Simulation summary

* tetragonal Hf1 In6 La1 in P4/mmm, No. 123: DFT-r2SCAN nearest neighbours (Hf–In) 3.15 Å, nearest neighbours (In–In) 3.15 Å, nearest neighbours (La–In) 3.28 Å
* tetragonal Cd1 Pd1 Ti1 in P4/nmm, No. 129: DFT-r2SCAN nearest neighbours (Ti–Pd) 2.66 Å, nearest neighbours (Pd–Cd) 2.88 Å
* PtZnAl in Cmcm: DFT-r2SCAN nearest neighbours (Zn–Zn) 2.54 Å, nearest neighbours (Pt–Al) 2.61 Å, nearest neighbours (Pt–Zn) 2.61 Å
* cubic Bi1 Pd1 Tb1 in F-43m, No. 216: r²SCAN+rVV10 nearest neighbours (Pd–Bi) 2.88 Å, nearest neighbours (Tb–Pd) 2.88 Å
* cubic Al7 Co16 Zr6 in Fm-3m, No. 225: DFT-r2SCAN nearest neighbours (Co–Al) 2.39 Å, nearest neighbours (Zr–Co) 2.75 Å
* orthorhombic Co3 Rh3 W2 in Amm2, No. 38: DFT-r2SCAN nearest neighbours (W–Co) 2.57 Å, nearest neighbours (W–Rh) 2.58 Å, nearest neighbours (Co–Rh) 2.60 Å
* orthorhombic Ag4 Ge4 Sr3 in Immm, No. 71: DFT-r2SCAN nearest neighbours (Ge–Ge) 2.45 Å, nearest neighbours (Ag–Ge) 2.58 Å, nearest neighbours (Sr–Ag) 3.36 Å, nearest neighbours (Sr–Ge) 3.38 Å
* monoclinic C7H5FN2S in P2_1/c, No. 14: r²SCAN+rVV10 nearest neighbours (H–N) 1.01 Å, nearest neighbours (C–H) 1.08 Å, nearest neighbours (C–N) 1.30 Å, nearest neighbours (C–F) 1.35 Å, nearest neighbours (C–C) 1.38 Å, nearest neighbours (C–S) 1.74 Å